DFT results

Task: estimate the binary-encounter-Bethe (BEB) theory on Hartree-Fock orbitals with an ωB97M-V threshold result for gaseous AsO2Br (name: bromodioxoarsenic) (remark: not checked against measurements).
Answer: total electron-impact ionization cross section at 100 eV 8.51 Å², total electron-impact ionization cross section at 200 eV 6.97 Å², total electron-impact ionization cross section at 500 eV 4.19 Å² and total electron-impact ionization cross section at 1000 eV 2.56 Å²

Q: What does binary-encounter-Bethe (BEB) theory on Hartree-Fock orbitals with an ωB97M-V threshold give for gaseous ZnCl2(PH3) (name: dichloro(phosphine)zinc) (remark: not checked against measurements)?
A: The total electron-impact ionization cross section at 100 eV is 12.9 Å², the total electron-impact ionization cross section at 200 eV is 10.2 Å², the total electron-impact ionization cross section at 500 eV is 6.14 Å² and the total electron-impact ionization cross section at 1000 eV is 3.79 Å².